Compound	Space group	Case	Theory	Remark	Result	experimental value
ScHSe	P-6m2	-	r2SCAN meta-GGA	-	volume 13.9 Å³/atom	-
Rb3Ag2GaSeS3	P21/c	-	r²SCAN+rVV10	-	formation energy -0.94 eV/atom	-
CGaGeN(11-23) surface	R3m, #160	-	r2SCAN meta-GGA	may be polar	surface energy 2.55 J/m2	-
Cu3In	Cmcm, #63	-	DFT-LDA	-	density 9.66 g/cm³; energy above competing phases 47 meV/atom; states at Fermi level 0.27 per eV per atom	-
Cu14Si3Zn9	R3m, #160	-	r2SCAN meta-GGA	-	magnetic moment 0.00 μB/atom	-
B4DyFe	P4/mmm, #123	-	r2SCAN meta-GGA	4f moments left out	magnetic moment 0.00 μB/atom	-
MgAs4	P41212	-	r2SCAN meta-GGA	-	formation energy -0.30 eV/atom	formation enthalpy = -126 kJ/mol (298 K)
Zr2Nb3C4O	R-3m	-	GGA-PBEsol	-	computed band gap 0.00 eV	-
Zr2BeB3	P6/mmm	-	r2SCAN meta-GGA	-	formation energy -0.87 eV/atom	-
Cu2Li2LuTe4	R-3m, #166	gap: HSE06, wavelength: 248, period: 100, width: 30, height: 200	r²SCAN+D4, with independent particles	-	film's refractive index n at 248 nm 2.74; film's extinction coefficient k at 248 nm 1.59	-
Mo3S8W	R3m, #160	-	HSE06+D3	-	volume 16.6 Å³/atom	-
Fe5Ga	Cmmm, #65	-	r2SCAN meta-GGA	-	formation energy -0.07 eV/atom	-
B6O12Te	Pnnm, #58	temperature: 300, mass of: B, mass: 27.0	Boltzmann equation in r²SCAN, with B's mass set to 27	-	mean lattice thermal conductivity at 300 K by the Boltzmann equation in r2SCAN, with one element's mass changed 30.07 W/(m K); lattice thermal conductivity in its best direction at 300 K by the Boltzmann equation in r2SCAN, with one element's mass changed 35.47 W/(m K); lattice thermal conductivity in its worst direction at 300 K by the Boltzmann equation in r2SCAN, with one element's mass changed 26.61 W/(m K); ratio of the best direction's lattice thermal conductivity to the worst's at 300 K by the Boltzmann equation in r2SCAN, with one element's mass changed 1.33; mean lattice thermal conductivity with one isotope of each element at 300 K by the Boltzmann equation in r2SCAN, with one element's mass changed 31.35 W/(m K); mean width of the phonons, as a share of their frequency, at 300 K by the Boltzmann equation in r2SCAN, with one element's mass changed 0.74 %	-
AgRb2Se4V	P42/nnm, #134	-	the Bethe-Salpeter equation (on r²SCAN's bands)	-	binding energy of the lowest singlet exciton by the Bethe-Salpeter equation 0.489 eV; height of the first bright exciton above the lowest singlet 96 meV; separation of the lowest singlet from the first that isn't dark 96 meV; total oscillator strength of the first bright exciton 1.22 per nm³; best-polarised oscillator strength of the first bright exciton 1.8 per nm³; height of the lowest singlet exciton above the lowest triplet 66.8 meV	-
Ca5Cl12Mn(10-2) surface	C2/m, #12	-	r²SCAN+U+rVV10	-	surface energy 0.32 J/m2	-
FeSn2SbO8	P2	-	HSE06 hybrid DFT	without scattering by spins	lattice thermal conductivity along a at 300 K by the Boltzmann equation in HSE06 19.19 W/(m K); lattice thermal conductivity along b at 300 K by the Boltzmann equation in HSE06 15.86 W/(m K); lattice thermal conductivity along c at 300 K by the Boltzmann equation in HSE06 20.08 W/(m K); mean lattice thermal conductivity with one isotope of each element at 300 K by the Boltzmann equation in HSE06 18.70 W/(m K); lattice thermal conductivity in its best direction at 300 K by the Boltzmann equation in HSE06 20.09 W/(m K)	-